Computed values

## O dangling bond (backed by one Si) with added H near the interface of SiO2 on Si(111), at a depth of 4.2 Å in amorphous SiO2 from interface 1
HISS results
remark: one site in one model; the defect moves or rebonds away from this site; a lower structure may be missing; the same calculation in HSE06 missed its lab check
passivation reaction energy (negative if exothermic) exchanging atoms with H2 molecules (Fermi level at mid-gap of Si): -0.82 eV

## an N dangling bond (backed by two Si) with added H near the interface of Si3N4 on Si(001), 3.1 Å into the amorphous Si3N4 from interface 1
DFT-r2SCAN results
remark: one site in one model; a lower structure may be missing; not checked against measurements
passivation reaction energy (negative if exothermic) exchanging atoms with H2 molecules (Fermi level at mid-gap of Si): -1.57 eV